Within r²SCAN, BaSbO3 (R-3) is found to have a hole mass (harmonic mean over directions) of 0.629 m_e and a highest zone-centre vibration of the computed cell of 606.5 cm⁻¹.

VAg3S3Se (R3m, #160) was studied in rMS-RPBEl, where its hole mass (harmonic mean over directions) equals 0.720 m_e.